DFT results

DFT (PBEsol) run on Ta-W compound TaW2 (space group I4/mmm), neutral point defect V_W, supercell of 27 atoms finished: DOS near E_F (about ±0.4 eV) = 0.522 states/eV per atom
hybrid DFT (HSE06) run on Mg-Hf-Cu-Zn compound MgHfCuZn (space group F-43m) finished: DOS near E_F (about ±0.4 eV) = 0.297 states/eV per atom
rVV10+SOC run on PdSe2 (palladium selenide) (space group Pa-3), point defect Ga_Pd, substitution level 1/8 finished: DOS near E_F (about ±0.4 eV) = 0.597 states/eV per atom
hybrid DFT (HSE06) run on Hf-Ag compound HfAg5 (space group P4/mmm) finished: DOS near E_F (about ±0.4 eV) = 0.435 states/eV per atom
r2SCAN+SOC run on La-Rh-In compound La2Rh2In (space group P4/mbm), point defect Y_La, substitution level 1/12 finished: DOS near E_F (about ±0.4 eV) = 0.604 states/eV per atom
vdW-DF3-opt2 run on rock-salt GaTe (remark: doubtful) finished: DOS near E_F (about ±0.4 eV) = 0.472 states/eV per atom
DFT (PBEsol) run on Sr2CuSi (strontium copper silicide) (space group R3m), neutral point defect H_i, supercell of 28 atoms finished: DOS near E_F (about ±0.4 eV) = 0.634 states/eV per atom
r2SCAN+SOC run on Zr4GaSb (zirconium gallium antimonide) (space group P4/mcc), point defect Hg_Ga, substitution level 1/4 finished: DOS near E_F (about ±0.4 eV) = 0.668 states/eV per atom
DFT-LDA run on Zr-Rh-Ni-In compound ZrRhNiIn (space group F-43m) finished: DOS near E_F (about ±0.4 eV) = 0.792 states/eV per atom
HLE17 run on G-phase Al16Co7Ti6 finished: DOS near E_F (about ±0.4 eV) = 0.739 states/eV per atom
AM05 run on SrCu2O3 (space group Pmmn), Ba substituting for Sr, 1 in 8 finished: DOS near E_F (about ±0.4 eV) = 0.304 states/eV per atom
DFT (r2SCAN) run on CMo4P (space group I422) finished: DOS near E_F (about ±0.4 eV) = 0.643 states/eV per atom, Mo2P–Mo2C mixing energy (I4/mcm endmembers as reference) = 121.2 meV atom⁻¹
hybrid DFT (HSE06) run on Hf-Co-Ga compound Hf3Co2Ga4 (space group P3), neutral point defect Hf_Ga (12-fold site), supercell of 27 atoms finished: DOS near E_F (about ±0.4 eV) = 0.327 states/eV per atom
DFT (r2SCAN) run on Sr-Pd-Ag compound SrPdAg4 (space group P-6m2) finished: DOS near E_F (about ±0.4 eV) = 0.290 states/eV per atom
vdW-DF run on Zr3MoRu2Si3 (zirconium molybdenum ruthenium silicide) (space group Cm), neutral point defect V_Si (next to 1 Mo, 2 Ru and 6 Zr), supercell of 27 atoms finished: DOS near E_F (about ±0.4 eV) = 0.565 states/eV per atom
DFT (PBEsol) run on Br5ClCs2Ir (space group I4mm), point defect Sb_Ir, substitution level 1/4 finished: DOS near E_F (about ±0.4 eV) = 0.597 states/eV per atom, near-E_F spin polarization = -19.94 %, net spin magnetization integrated over the cell = 2.153 Bohr magnetons, maximum local spin moment = 0.420 Bohr magnetons
DFT-LDA run on Ni-Pd-Pt-Sn compound NiPd3Pt4Sn4 (space group Cm) finished: DOS near E_F (about ±0.4 eV) = 0.347 states/eV per atom
mBEEF run on Sc-Zr-In compound Sc9ZrIn2 (space group P4/mmm), point defect Hf_Sc (site 2 of 4), 11.1% Hf doping finished: DOS near E_F (about ±0.4 eV) = 1.216 states/eV per atom
DFT (r2SCAN) run on Zr5S8 (zirconium sulfide) (space group R-3m) (remark: doubtful) finished: DOS near E_F (about ±0.4 eV) = 0.409 states/eV per atom
r2SCAN+SOC run on Ag-In-Sn compound Ag3In4Sn (space group P3m1) (remark: doubtful) finished: DOS near E_F (about ±0.4 eV) = 0.357 states/eV per atom
optPBE-vdW run on Sr2Au4InSi3 (space group P-4m2), neutral Au vacancy (site 1 of 3), 30-atom cell finished: DOS near E_F (about ±0.4 eV) = 0.416 states/eV per atom
optB88-vdW run on Ba-Sr-Zn-Al compound BaSrZnAl (space group R3m) finished: DOS near E_F (about ±0.4 eV) = 0.972 states/eV per atom
DFT (r2SCAN) run on SrRu4Sb12 (space group Im-3), Ga substituting for Sb, 1 in 24 finished: DOS near E_F (about ±0.4 eV) = 0.437 states/eV per atom
hybrid DFT (HSE06) run on La2Pt4AlGe3 (lanthanum platinum aluminum germanide) (space group P-4m2) finished: DOS near E_F (about ±0.4 eV) = 0.434 states/eV per atom